Calculated properties

- rhombohedral MoWHfC2 (R3m): PBE average DOS within approximately ±0.2 eV of the Fermi level 0.685 states/eV per atom, ħω_p (directional average) 4.685 eV, ab-plane unscreened plasma frequency 4.684 eV, intraband plasma energy for polarisation parallel to the c axis 4.686 eV, orientationally averaged ρλ figure of merit 9.379 10⁻¹⁶ Ω m², basal-plane ρλ 9.155 10⁻¹⁶ Ω m²
- NbW2Ge6 (C222): PBEsol average DOS within approximately ±0.2 eV of the Fermi level 0.339 states/eV per atom
- NbZr4N5 (Immm): PBEsol average DOS within approximately ±0.2 eV of the Fermi level 0.359 states/eV per atom
- hexagonal VInP2Br2 (P-6m2), at the lattice parameters of InVP2I2: vdW-DF-cx average DOS within approximately ±0.2 eV of the Fermi level 0.752 states/eV per atom
- WMoSi4 (P4/mmm): PBEsol average DOS within approximately ±0.2 eV of the Fermi level 0.086 states/eV per atom
- cubic manganese aluminum (MnAl) (Pm-3m), [110]–[001] shear strain: +1.5%: r²SCAN average DOS within approximately ±0.2 eV of the Fermi level 0.508 states/eV per atom, mean Fermi velocity ⟨vF⟩ 5.491 10⁵ m/s, spin polarization near the Fermi level -42.44 %, maximum spin magnetic moment on a single atom 3.359 μB [expt.: unstrained MnAl (τ, P4/mmm): ordered moment 1.94 μB (for Mn)]
- orthorhombic Sn2CuAuAg4 (Amm2), at the lattice parameters of Ni4AuCuSn2: WC average DOS within approximately ±0.2 eV of the Fermi level 0.226 states/eV per atom
- SrCaAl2O6 (P4/mmm), +1.5% uniaxial strain along [001], other dimensions held: LDA (VWN) average DOS within approximately ±0.2 eV of the Fermi level 0.648 states/eV per atom
- monoclinic Ti3HfSi2Ge2 (Pm), at 3 gigapascals: PBEsol average DOS within approximately ±0.2 eV of the Fermi level 0.277 states/eV per atom
- orthorhombic TaTiC2 (Pmmn), [001]–[100] shear strain: +4.5%: r²SCAN average DOS within approximately ±0.2 eV of the Fermi level 0.287 states/eV per atom, strain energy Es 16.97 meV per atom, τ 11.24 GPa
- monoclinic W2MoGeSi5 (Cm): r²SCAN average DOS within approximately ±0.2 eV of the Fermi level 0.077 states/eV per atom
- cubic GaHg3N (Pm-3m): PBEsol average DOS within approximately ±0.2 eV of the Fermi level 0.515 states/eV per atom, C11 73.98 GPa, C12 52.34 GPa, C44 -5.08 GPa
- orthorhombic NiCoB2 (Amm2), (001)-plane biaxial strain: +3%, cell clamped out of plane: LDA average DOS within approximately ±0.2 eV of the Fermi level 0.554 states/eV per atom, mean Fermi velocity ⟨vF⟩ 3.112 10⁵ m/s
- tetragonal Al7SrCsGe (P4mm): PBE (remark: doubtful) average DOS within approximately ±0.2 eV of the Fermi level 0.307 states/eV per atom
- tetragonal Nb4CN2 (I4/mmm), under biaxial strain of +0.75% in the (001) plane: r²SCAN average DOS within approximately ±0.2 eV of the Fermi level 0.441 states/eV per atom, strain energy Es 2.593 meV per atom, average in-plane normal stress (+ tensile, − compressive) 4.570 GPa
- monoclinic Mo2WHfN4 (P2/m), under biaxial strain of +1.5% in the (100) plane: vdW-DF-cx average DOS within approximately ±0.2 eV of the Fermi level 0.450 states/eV per atom